| Compound | Case | Functional | Remark | Result |
|---|---|---|---|---|
| O2 on F-passivated α-Al2O3(0001) with 5.1 terminal and 5.1 bridging F per nm² | coverage 0.73 per nm², intact | rev-vdW-DF2//r2SCAN+rVV10 | not checked against measurements | binding energy to the surface (negative if bound) -0.11 eV |
| PtCl2(CO)2 adsorbed on a PtSi(011) slab (axes b < a < c), Si-terminated and precovered with 17.7 Pt per nm² | 1.58 nm² cell | rev-vdW-DF2 | this method missed its lab check on clean surfaces; the surface itself rearranges; an adsorbed state may be short-lived | ΔE_ads (negative for stable adsorption) -2.70 eV |
| CO2 on the Al/Cu-terminated η2-CuAl(001) surface, with a the longest and b the shortest cell axis | - | rev-vdW-DF2 | this method missed its lab check | ΔE_ads (negative for stable adsorption) -1.56 eV; formation energy (gas-phase references: H2O, CH4, H2) 0.43 eV |
| MoH2Cp2 adsorbed on Si-terminated tetragonal MoSi2(112) precovered with 6.1 Cl per nm² | 1.65 nm² cell | optB88-vdW//rev-vdW-DF2 | the same calculation in rev-vdW-DF2 missed its lab check on clean surfaces; the surface itself rearranges; includes a transfer of charge that depends on the cell, and is probably overstated; the search may have missed a lower arrangement of the layer; may include a further rebuilding of the surface | ΔE_ads (negative for stable adsorption) -1.10 eV |